Calculated properties

Y2ScInN4 (Cmmm), biaxial ε∥ = +1.2%, (001) plane by r2SCAN => atomic volume 13.7 A^3/atom
Cs2SeI4 (I4/mmm), biaxial ε∥ = +1.2%, (001) plane by CHGNet 0.3.0+D3(BJ) (machine-learned potential) => atomic volume 50.0 A^3/atom